Calculated properties

formula  space group  case  functional  remark  electron affinity χ [eV]
(111) Na3NiH5 surface  No. 63  outermost layer Na, subsurface Na, from the bulk band edges  r²SCAN  -  1.66
Nd(ClO4)3  P63/m  (10-10) surface, ending in half a plane of O over half a plane of O and Cl, from the bulk band edges  HSE06  4f levels left out  3.21
(010) Cd4TeSe3 surface  No. 25  outermost layer CdSe, subsurface CdTe, from the bulk band edges  HSE06  -  4.56
(011) C8H16Mn3N6O16 surface  No. 2  outermost layer H, subsurface H, OH, OH, OH, ONH, CO and C3H, from the bulk band edges  HSE06  -  2.23